At the r²SCAN level, Ta4FeNi in I422 shows a formation energy of -0.12 eV per atom.

At the r²SCAN+U level, ZnVF6 in P-1 shows a formation energy of -2.87 eV per atom.

At the r²SCAN+rVV10 level, Ca2SI2 in R-3m shows a formation energy of -2.07 eV per atom.

At the r²SCAN level, LiIn(CN2)2 in Pbcn shows a formation energy of -0.29 eV per atom.

At the r²SCAN level, PdAuZnAl in P4mm shows a formation energy of -0.53 eV per atom.

According to r²SCAN+U, KCr3O5 in C2/m has a formation energy of -2.29 eV per atom.

According to r²SCAN+U, Sr2YMn2GaO7 in Ima2 has a formation energy of -2.73 eV per atom.

According to r²SCAN, Hf4AlC2O in P-6m2 has a formation energy of -1.33 eV per atom.

At the r²SCAN level, Cs4SrHg3F12 in Im-3m shows a formation energy of -2.57 eV per atom.

According to r²SCAN, W7Mo5 in Cmmm has a formation energy of 0.00 eV per atom.

At the r²SCAN level, TlAcO3 in P21/m shows a formation energy of -2.19 eV per atom.

According to r²SCAN, CaZnO2 in Pna21 has a formation energy of -2.34 eV per atom.

According to r²SCAN, PtSi2 in Fm-3m has a formation energy of -0.43 eV per atom.

According to r²SCAN, Mg2AgGe2 in P4/mbm has a formation energy of -0.08 eV per atom.

At the r²SCAN level, Dy3ReO7 in C2221 shows a formation energy of -3.24 eV per atom.

At the r²SCAN level, CsLiSeO3·2H2O in Cm shows a formation energy of -1.36 eV per atom.

According to r²SCAN, SrRhF5 in P2_1/c has a formation energy of -2.87 eV per atom.

According to r²SCAN, SrZr3N4 in R-3m has a formation energy of -1.76 eV per atom.

At the r²SCAN+rVV10 level, NaTlCeCl6 in P-31c shows a formation energy of -2.02 eV per atom.

At the r²SCAN level, Pd5AuP in P4/mmm shows a formation energy of -0.33 eV per atom.

According to r²SCAN+U, KU2O6 in F-43m has a formation energy of -3.16 eV per atom.

At the r²SCAN level, Al2(AsO4)(OH)3 in C2/m shows a formation energy of -2.03 eV per atom.

At the r²SCAN+U level, Fr2PuCl6 in P-3m1 shows a formation energy of -2.23 eV per atom.

At the r²SCAN+rVV10 level, Si3CCl7 in C2/c shows a formation energy of -1.19 eV per atom.

At the r²SCAN level, Fe2IrPt in I4/mmm shows a formation energy of -0.27 eV per atom.

According to r²SCAN, Pd4SiP in Pnma has a formation energy of -0.59 eV per atom.

At the r²SCAN+rVV10 level, Cs2Cu2HfTe4 in C222 shows a formation energy of -0.88 eV per atom.

At the r²SCAN level, ZnPt2RhO6 in Cmmm shows a formation energy of -0.86 eV per atom.

According to r²SCAN+rVV10, BaZnS2 in Pnma has a formation energy of -1.67 eV per atom.

At the r²SCAN level, La2Ag3Al in Fmmm shows a formation energy of -0.32 eV per atom.

At the r²SCAN level, Ti2MoCu in P4/mmm shows a formation energy of -0.13 eV per atom.

According to r²SCAN+rVV10, C16H12F4N2 in P2_1/c has a formation energy of -0.23 eV per atom.